First-principles data

According to r2SCAN+rVV10 with HSE06 band edges, the Br vacancy (V_Br) in C19H13BrO3S (P-1, triclinic) (host decomposition products as atomic reservoirs) has a formation energy with Fermi level in mid gap of 1.74 eV.
According to r2SCAN, a (101)-oriented ErAuAl surface (Pnma, orthorhombic) (outermost layer ErAu, subsurface Er) has a work function of 3.32 eV.
At the HSE06 level, a (112)-oriented alpha-MgSO4 surface (outermost layer O, subsurface O and O, from the bulk band edges) shows an ionization energy of 9.48 eV.
At the HSE06 level, a Na-on-Au antisite defect (Na_Au) in NaAu(IO3)4 (P1, triclinic) (remark: further charges may be stable) shows a transition level above valence band (0/-2) of 1.98 eV and a transition level below conduction band (0/-2) of 1.62 eV.
According to r2SCAN+rVV10, a (103)-oriented Sc2Te3 surface (Fddd, orthorhombic) (outermost layer Sc2Te3, subsurface Sc2Te3) has a tensile surface stress averaged over directions of 0.7 N/m.
According to DD-RSH-CAM, a substitutional Zr impurity at the Sc site (Zr_Sc) in YScO3 (Ibca, orthorhombic) (8c site (0.46, 0, 0.25)) has a transition level above valence band (-2/-3) of 6.64 eV and a transition level below conduction band (-2/-3) of 0.30 eV.
According to r2SCAN, the (110) surface of MgHf2In3 (Cmmm) (ending in half a plane of In over In and Hf) has an outer atoms move out from slab middle (In) of -0.10 Å.
At the r2SCAN level, a (100)-oriented NbRhGe surface (Pnma, orthorhombic) (outermost layer Nb, subsurface Rh) shows a tensile surface stress averaged over directions of -3.2 N/m.